Task: estimate the HSE06 result for SnGe3C8 [P3m1] (remark: doubtful: it includes the strain energy of another functional's geometry).
Answer: formation energy 1.0 eV atom⁻¹

Task: estimate the vdW-DF-cx result for Ga₇P₂As₄Sb [R3m] (remark: doubtful: it includes the strain energy of another functional's geometry).
Answer: formation energy -0.3 eV atom⁻¹

Task: estimate the PBEsol result for Zr₂CO [P4/mmm].
Answer: formation energy -1.8 eV atom⁻¹

Q: What does rSCAN give for VTa₄NbC₆ [P3m1]?
A: The formation energy is -0.7 eV atom⁻¹.

Q: What does HSE06 give for SrAl2SiSn [P3m1]?
A: The formation energy is -0.3 eV atom⁻¹.

Task: estimate the HSE06 result for CaZnSn [P4/nmm] (remark: doubtful: it includes the strain energy of another functional's geometry).
Answer: formation energy -0.5 eV atom⁻¹

Task: estimate the PBEsol result for LaAg₄Ga₂ [I4/mmm].
Answer: formation energy -0.2 eV atom⁻¹

Task: estimate the MACE-MPA-0 (machine-learned potential) result for Li₂HgBr₄ [P-42m].
Answer: formation energy -1.2 eV atom⁻¹

Q: What does PBEsol give for Sr₂AgP [R-3m]?
A: The formation energy is -0.6 eV atom⁻¹.

Q: What does MACE-MPA-0 (machine-learned potential) give for La5YAu4Ag2 [I4mm]?
A: The formation energy is -0.6 eV atom⁻¹.

Q: What does r²SCAN-L give for Zr2InGa [P4/mmm]?
A: The formation energy is -0.5 eV atom⁻¹.

Q: What does r²SCAN give for HgCd2Sn2Te5 [Imm2]?
A: The formation energy is -0.3 eV atom⁻¹.

Task: estimate the r²SCAN result for ordered Ga₀.₂₅Al₀.₇₅As₀.₅Sb₀.₅ [P-4m2].
Answer: formation energy -0.4 eV atom⁻¹

Task: estimate the HSE06 result for MgAgZn₂ [I-4m2] (remark: doubtful: it includes the strain energy of another functional's geometry).
Answer: formation energy -0.1 eV atom⁻¹

Q: What does PBEsol give for BaRh2Zn3 [P6/mmm]?
A: The formation energy is -0.3 eV atom⁻¹.

Task: estimate the r²SCAN result for Al5N2SbP2 [Cm].
Answer: formation energy -0.7 eV atom⁻¹

Q: What does r²SCAN give for InSnSb₂ [R-3m]?
A: The formation energy is 0.0 eV atom⁻¹.

Task: estimate the LDA result for Heusler MgNi2In [Fm-3m] (remark: doubtful: it includes the strain energy of another functional's geometry).
Answer: formation energy -0.2 eV atom⁻¹

Q: What does HSE06 give for Cu₂HgSnSTe₂Se [Cm]?
A: The formation energy is -0.3 eV atom⁻¹.

Task: estimate the PBEsol result for Ti₂WGe₂Si₄ [C222].
Answer: formation energy -0.5 eV atom⁻¹

Q: What does PET-MAD-S 1.6 (machine-learned potential) give for MgCd2ZnSe4 [Pm]?
A: The formation energy is -1.0 eV atom⁻¹.

Q: What does HSE06 give for Pt₄AuCu [P4/mmm] (remark: doubtful: it includes the strain energy of another functional's geometry)?
A: The formation energy is 0.0 eV atom⁻¹.

Q: What does HSE06 give for Ni₂CuZn₄ [I4/mmm]?
A: The formation energy is -0.1 eV atom⁻¹.

Q: What does MACE-MPA-0 (machine-learned potential) give for Li₂BeSnSe₄ [I-4]?
A: The formation energy is -0.8 eV atom⁻¹.

Q: What does PBEsol give for WNi₂ [Immm]?
A: The formation energy is -0.1 eV atom⁻¹.

Q: What does PET-MAD-S 1.6 (machine-learned potential) give for Ta2TiMoP4 [P3m1]?
A: The formation energy is -1.0 eV atom⁻¹.

Q: What does RPA@r²SCAN give for HfPd₂ [P6/mmm]?
A: The formation energy is -0.5 eV atom⁻¹.

Q: What does MACE-MPA-0 (machine-learned potential) give for Ba2BO3Cl [P-3m1]?
A: The formation energy is -2.9 eV atom⁻¹.

Task: estimate the PBEsol result for Sr2CuAl [R3m].
Answer: formation energy -0.1 eV atom⁻¹

Task: estimate the r²SCAN result for ordered In₀.₈Al₀.₂Bi [I-4].
Answer: formation energy -0.1 eV atom⁻¹

Task: estimate the HSE06 result for La6Sb3Se2S [C2/m].
Answer: formation energy -1.9 eV atom⁻¹

Q: What does LDA give for MgZnHgO₃ [P2/m] (remark: doubtful: it includes the strain energy of another functional's geometry)?
A: The formation energy is -1.7 eV atom⁻¹.